{"formula": "In4S5Se", "sg": "#5", "case": "at 1 GPa", "xc": "CHGNet 0.3.0+D3(BJ) (machine-learned potential)", "remark": "doubtful: it relaxed to a cell whose proportions differ from the given one's by over 8%", "average volume per atom [Å³/atom]": 22.4}
{"formula": "AuHgPb8", "sg": "#21", "case": "+3% biaxial strain in the (010) plane", "xc": "LAK", "computed energy gap [eV]": 0.00}
{"formula": "Sb4PO4Cl", "sg": "#12", "xc": "SevenNet-l3i5 (machine-learned potential)", "remark": "without LO-TO splitting", "highest Γ-point phonon frequency [cm-1]": 493}
{"formula": "VCl2", "sg": "#12", "case": "+3% shear strain between [010] and [001]", "xc": "PET-OMat-S+D3(BJ) (machine-learned potential)", "remark": "doubtful: it relaxed to a cell whose proportions differ from the given one's by over 8%", "strain energy per atom [meV/atom]": 0.398, "shear stress [GPa]": 0.221}
{"formula": "MnS", "sg": "#119", "case": "-2% biaxial strain in the (001) plane", "xc": "PET-OMat-S (machine-learned potential)", "remark": "doubtful", "strain energy per atom [meV/atom]": 2.486, "average in-plane stress (σxx + σyy)/2 (tensile > 0) [GPa]": -0.910}
{"formula": "CrB-type CaSi", "case": "at 8 GPa", "xc": "DFT-r2SCAN", "remark": "doubtful", "average Fermi velocity [10⁵ m/s]": 3.675}
{"formula": "PbTi2SnO6", "sg": "#123", "case": "at 3 GPa", "xc": "DFT-PBEsol", "average volume per atom [Å³/atom]": 11.7}
{"formula": "zinc-blende SiGe", "xc": "DFT-r2SCAN", "vL (polycrystal) [km/s]": 6.580, "aggregate shear-wave velocity VS [km/s]": 4.020, "Debye temperature from elastic constants [K]": 475.6}